LDA predicts that HfSnO₄ (Pmn2₁) (+3% strain along [001], no Poisson relaxation) has an energy relative to the unstrained structure of 8.521 meV per atom and an applied uniaxial stress (σ > 0 for tension) of 7.352 GPa.

r²SCAN predicts that CuAl2-type Cr₂B has a cell parameter a of 5.109 angstrom, a length of lattice vector c of 4.245 angstrom, a density ρ of 6.884 g cm⁻³, a mean NN distance of 2.161 angstrom, a smallest first-neighbour distance of boron of 2.122 angstrom and a longest center-to-vertex distance in the B coordination polyhedron of 2.181 angstrom. In experiments on Cr2B (I4/mcm), a = 5.18, c = 4.316 Å (CuAl2 type) and the density is 6.53 g/cm³ (CuAl2 type, theoretical (X-ray) density).

PBEsol gives 3R-AgInO₂ a polycrystalline shear modulus in the Voigt-Reuss-Hill approximation of 31.24 GPa, a Hill Young's modulus E_H of 86.43 GPa, a C11 of 169.9 GPa, a C12 of 73.17 GPa and a C13 of 90.63 GPa.

SCAN0 predicts that CrSCl (P3m1) (at 4 GPa) has a calculated E_g of 3.91 eV.